Computed values

Compound; Space group; System; Functional; Remark; Result
triclinic Al2 Cu8 Ga1; P-1; -; HSE12; -; density of states within about 0.4 eV of the Fermi level 0.200 states/eV per atom
Mg4La2IrCu; Amm2; neutral Ir-on-Mg antisite (next to 1 Cu, 2 Ir, 5 La and 4 Mg), 24-atom cell; DFT (PBEsol); -; density of states within about 0.4 eV of the Fermi level 0.606 states/eV per atom
monoclinic Br1 Cl1 I4 Zr2; Pm; -; rev-vdW-DF2; -; "density of states within about 0.4 eV of the Fermi level 0.600 states/eV per atom; energy of mixing from ZrI2Cl and ZrI2Br in the Amm2 structure 0.262 meV/atom"
tetragonal Cu2 Mg1 Se4 Sn1; P-42m; sulfur atom occupying a selenium lattice site, 1 in every 16 substituted; optPBE-vdW; doubtful: the average over energy may be far from the value at the Fermi level itself, and can even change the other way; density of states within about 0.4 eV of the Fermi level 0.231 states/eV per atom